Formula; System; Theory; Remark; Stacking energy relative to AbA BcB [meV per unit cell]; Interlayer spacing d (between the facing atomic planes) [Å]; Electrostatic potential offset between vacuum plateaus (top minus bottom) [mV]
bilayer of H-WSTe (Te-W-S from the bottom) on H-WSTe (S-W-Te from the bottom) with its upper layer shifted 1/6 of the cell's long diagonal from AbA AbA stacking; sites lettered from the bottom, anions in capitals, AbA BcB is at 1/3; r2SCAN+rVV10; not checked against measurements; 37.26; 4.032; -2.7
bilayer of WSSe (S-W-Se from the bottom) on WSSe (Se-W-S from the bottom) with its upper layer shifted 5/12 of the cell's long diagonal from AbA AbA stacking; at +2% biaxial strain, sites lettered from the bottom, anions in capitals, AbA BcB is at 1/3; r2SCAN+rVV10; not checked against measurements; 9.36; 3.127; -44.7